DFT results

formula & space group & case & method & result \\
\hline
ordered AlSb$_{0.5}$As$_{0.5}$ & I$\bar{4}$2d & C$_{\mathrm{As}}$, in the growth that favours it most & r2SCAN+rVV10 with HSE06 band edges & formation energy with Fermi level at valence band top (charge 0) 1.91 eV; formation energy with Fermi level at valence band top (charge -1) 1.95 eV \\
Ba$_{6}$MgSr$_{2}$ & C2/m & neutral Va$_{\mathrm{Mg}}$, Mg-rich & r2SCAN & unrelaxed formation energy 0.41 eV; change of net moment 0.0 μB \\